Simulation summary

r2SCAN+rVV10 run on AgCuZnSiTe4 (No. 82), self-localized electron (remark: no self-trapped carrier was found) finished: trapping energy = 0.00 eV
r2SCAN with HSE06 band edges run on TbHo3S6 (No. 11), terbium-on-holmium antisite defect (Tb_Ho), Wyck. 2e, frac. coords 0.68 0.25 0.0, defect's lowest-energy growth limit finished: formation energy with Fermi level at valence band top (charge +2) = 0.36 eV, formation energy with Fermi level at valence band top (charge 0) = -0.05 eV
r²SCAN run on L12 scandium trialuminide, Ir in dilute solid solution (remark: it replaces Al; with a chemical potential of -0.33 eV for the replaced atom) finished: heat of solution from its element = -1.72 eV
r2SCAN with HSE06 band edges run on KNaLaNbO5 (No. 129), nitrogen dopant on an oxygen site (N_O), 2c lattice site at (0.25, 0.25, 0.97) in reduced coordinates finished: unpaired electrons (charge +2) = 1, unpaired electrons (charge +1) = 0.00, unpaired electrons (charge 0) = 1, unpaired electrons (charge -1) = 0.00
r2SCAN with HSE06 band edges run on Cu2HgGeSeS3 (No. 8), aluminum dopant on a germanium site (Al_Ge) finished: transition level above valence band (0/-1) = 0.04 eV, transition level below conduction band (0/-1) = 0.90 eV
r2SCAN with HSE06 band edges run on SrZrF6 (Cmme), F vacancy, site 16o at 0.19 0.13 0.74, in the growth that favours it most finished: formation energy with Fermi level in mid gap = -1.60 eV
r2SCAN with HSE06 band edges run on YF3 (yttrium trifluoride) (No. 176), magnesium dopant on an yttrium site (Mg_Y) finished: zero phonon line (electron capture at charge 0) = 7.52 eV, relaxation energy (electron capture at charge 0) = 2.99 eV, mean phonon energy (electron capture at charge 0) = 51 meV, lower bound on the Huang Rhys factor (electron capture at charge 0) = 58.0, classical barrier to nonradiative capture (electron capture at charge 0) = 1.72 eV, emission peak if radiative (electron capture at charge 0) = 4.53 eV
r²SCAN run on Sc2O2(SeO3) (No. 14), (100) surface, outermost layer O, subsurface Se finished: surface energy = 0.58 J/m2
HSE06 run on scheelite-type scandium vanadate (No. 88), silicon dopant on a vanadium site (Si_V) finished: transition level above valence band (+1/-1) = 0.94 eV, transition level below conduction band (+1/-1) = 3.04 eV
r2SCAN+rVV10 run on AgAl5Se8 (100) surface (No. 111), outermost layer a half layer of AgAl2, subsurface 2 Se finished: tensile surface stress averaged over directions = 0.1 N/m
r2SCAN+rVV10 run on Y2SiAt2 (No. 166) finished: nearest neighbours (Y–Si) = 2.89 Å, nearest neighbours (Y–At) = 3.24 Å
r2SCAN with HSE06 band edges run on SrSnO3 (strontium stannate) (No. 63), tin interstitial (Sn_i) (remark: further charges may be stable) finished: zero phonon line (hole capture at charge +3) = 2.28 eV, relaxation energy (hole capture at charge +3) = 1.90 eV
r2SCAN with HSE06 band edges run on Cd2BeO3 (Cmc21), V on Cd's site, in the growth that favours it most (remark: further charges may be stable) finished: formation energy with Fermi level in mid gap = -1.97 eV
r2SCAN+rVV10 run on NiP2S6 (No. 5) finished: layer thickness between outermost nuclei = 3.06 Å, layer strain when freed = 0.0 %, layer spacing in the crystal = 6.33 Å, shortest contact between layers = 3.70 Å
r²SCAN run on ordered inverse spinel magnesium indium oxide (100) surface (No. 91), outermost layer a half layer of O, subsurface a half layer of In, a half layer of O and MgIn3O4, from the bulk band edges finished: electron affinity = 4.95 eV
r2SCAN with HSE06 band edges run on RuP3 (No. 2), nitrogen dopant on a phosphorus site (N_P), Wyck. 2i, x/a = 0.16, y/b = 0.78, z/c = 0.34 finished: zero phonon line (hole capture at charge -1) = 1.41 eV, relaxation energy (hole capture at charge -1) = 0.20 eV, mean phonon energy (hole capture at charge -1) = 39 meV, lower bound on the Huang Rhys factor (hole capture at charge -1) = 5.0, classical barrier to nonradiative capture (hole capture at charge -1) = 1.86 eV, emission peak if radiative (hole capture at charge -1) = 1.22 eV
r²SCAN run on C-type scandium(III) oxide, defect pair of a fluorine dopant on an oxygen site and the scandium vacancy (F_O–V_Sc) finished: lowest energy found relative to the nearest pair (charge -2, 3.87 Å apart) = 0.71 eV, lowest energy found relative to the nearest pair (charge -2, 4.0 Å apart) = 0.57 eV, lowest energy found relative to the nearest pair (charge -2, 4.41 Å apart) = 0.58 eV
r2SCAN+U run on Ni0.667Zn2.333V2O8 (No. 64), random-alloy phase finished: volume = 11.0 Å³/atom
r²SCAN run on BaRe2O8·H2O (P-1), (001) surface, ending in half a plane of H over half a plane of O, half a plane of H and O, from the bulk band edges finished: electron affinity = 3.39 eV
r2SCAN with HSE06 band edges run on YAg2GaS4 (No. 1), hydrogen interstitial defect (H_i), in the growth regime where the defect forms most readily finished: formation energy with Fermi level at valence band top (charge +1) = 0.18 eV, formation energy with Fermi level at valence band top (charge -1) = 2.73 eV
r²SCAN run on Ta4NiP (P4/mcc), (001) surface, ending in half a plane of NiP over 4 Ta finished: surface energy = 2.66 J/m2
r²SCAN run on θ-aluminium oxide, silicon diffusing interstitially, charge state 0 finished: migration barrier (along [0 1 0]) = 0.33 eV, upper bound on the migration barrier (within the (1 0 0) plane) = 3.24 eV
r²SCAN run on Ti2InN0.25C0.75 (No. 194), random-alloy phase finished: volume = 14.8 Å³/atom
r²SCAN run on Sr2InGa2 (20-1) surface (No. 12), outermost layer Sr, subsurface SrGa finished: surface energy = 0.52 J/m2
r²SCAN run on Cd0.125Zn0.875GeP2 (No. 122), random-alloy phase finished: formation energy = -0.27 eV/atom
r²SCAN run on Er2O2Se (erbium oxyselenide) (No. 164), (10-10) surface, outermost layer a half layer of Se, subsurface ErO finished: surface energy = 1.20 J/m2
r²SCAN run on CaIrSn2 (100) surface (No. 63), outermost layer CaIrSn2, subsurface CaIrSn2 finished: outer atoms move out from slab middle (Ca) = 0.04 Å, outer atoms move out from slab middle (Ir) = -0.19 Å, outer atoms move out from slab middle (Sn) = 0.14 Å
HSE06 run on BiMgVO5 (No. 14), tin dopant on a bismuth site (Sn_Bi) (remark: further charges may be stable) finished: transition level above valence band (+1/-1) = 2.46 eV, transition level below conduction band (+1/-1) = 1.93 eV
r2SCAN+U run on CoSb2O6 (P42/mnm), (001) surface, ending in half a plane of CoO2 over SbO2 finished: outer atoms move out from slab middle (Co) = 0.06 Å, outer atoms move out from slab middle (O) = 0.10 Å
PBE0 run on α-quartz silicon dioxide, defect pair of a phosphorus dopant on a silicon site and a hydrogen interstitial defect (P_Si–H_i) finished: binding energy (positive if they attract) (P_Si(+1) + H_i(-1) → P_Si–H_i(0)) = 2.14 eV
HSE06 run on BaAg2SnSe4 (No. 23), tin vacancy (V_Sn) finished: transition level above valence band (0/-1) = 0.03 eV, transition level below conduction band (0/-1) = 0.83 eV, transition level above valence band (-1/-2) = 0.13 eV, transition level below conduction band (-1/-2) = 0.74 eV
r²SCAN run on Ir0.492Co0.508 (Fm-3m), random alloy finished: mean sizes of spin moments in atomic spheres (Co) = 2.02 μB, mean sizes of spin moments in atomic spheres (Ir) = 0.32 μB